DFT results

C10H22Cl4Cu2N2 in P21/c | r2SCAN+rVV10 shifted to the HSE06 gap | photon energy hν at the 1 per micron onset of direct absorption: 4.65 eV | calculated offset of the absorption onset above the band gap: 0.13 eV | photon energy hν at the 10 per micron onset of direct absorption: 5.72 eV | optical absorption coefficient for vertical transitions at a wavelength of 589 nm: 0.00 per μm | ideal solar cell efficiency for a 0.5 μm thick absorber with direct absorption only: 0.0 %
Mn5(AsO4)3Cl in P63/m | r2SCAN+U shifted to the HSE06 gap | photon energy hν at the 1 per micron onset of direct absorption: 4.27 eV | calculated offset of the absorption onset above the band gap: 0.78 eV | photon energy hν at the 10 per micron onset of direct absorption: 5.59 eV | optical absorption coefficient for vertical transitions at a wavelength of 589 nm: 0.00 per μm | ideal solar cell efficiency for a 0.5 μm thick absorber with direct absorption only: 0.2 %
Zn3(BO3)(PO4) in Cm | r2SCAN shifted to the HSE06 gap | photon energy hν at the 1 per micron onset of direct absorption: 6.22 eV | calculated offset of the absorption onset above the band gap: 0.91 eV | photon energy hν at the 10 per micron onset of direct absorption: 7.29 eV | optical absorption coefficient for vertical transitions at a wavelength of 589 nm: 0.00 per μm | ideal solar cell efficiency for a 0.5 μm thick absorber with direct absorption only: 0.0 %
C10H18N4O2 in P21212 | r2SCAN+rVV10 shifted to the HSE06 gap | photon energy hν at the 1 per micron onset of direct absorption: 5.98 eV | calculated offset of the absorption onset above the band gap: 0.18 eV | photon energy hν at the 10 per micron onset of direct absorption: 6.30 eV | optical absorption coefficient for vertical transitions at a wavelength of 589 nm: 0.00 per μm | ideal solar cell efficiency for a 0.5 μm thick absorber with direct absorption only: 0.0 %